tetragonal hafnium(IV) silicate (I4₁/amd, No. 141), H in an interstitial position, net spin 0 μB at charge +1 and 1 μB at charge 0 by DFT-r2SCAN (remark: one charge is never the lowest (negative U); from an extrapolated curve; such values missed their lab check) => relaxation energy (charge 0, from the geometry of charge +1) 3.17 eV
polar orthorhombic (Pca21) HfO₂ with Ti on 6.25% of the cation sites, clamped to the polar phase's (111) plane at -3% biaxial strain, in its own lowest orientation, one quasi-random Hf30Ti2O64 cell by DFT (LDA) (remark: not checked against measurements) => shortest edge of the pseudocubic cell 4.913 Å, middle edge of the pseudocubic cell 4.925 Å, longest edge of the pseudocubic cell 5.103 Å